r²SCAN run on Mg2TiNbO5N in P-1, no. 2 finished: compression modulus = 170 GPa
r²SCAN run on TiWB2 in Pmc21 finished: compression modulus = 294 GPa